DFT results

Within r2SCAN+rVV10 for the defects, against the other code's G0W0 band edges, Cd3Te2Se [Cc] is found to have a p-type doping limit above G0W0's valence-band top of 0.37 eV and a n-type doping limit below G0W0's conduction-band bottom of -0.87 eV.